First-principles data

We ran PBEsol on HSE06 geometries on the C_N–C_N center in h-BN (at the measured lattice, charge +1, spin 1/2, about C2v symmetry, nucleus: B with 1 N at 1.42 Å and 2 C at 1.51 Å, 1.51 Å from the atom with the most spin) and found that its ¹¹B isotropic HFCC is -11.1 MHz, its b(¹¹B) (A∥ = a + 2b) is 1.66 MHz, its e²qQ/h for ¹¹B is 4.06 MHz and its spin-up minus spin-down electron count in the atom's Voronoi cell is 0.041 electrons.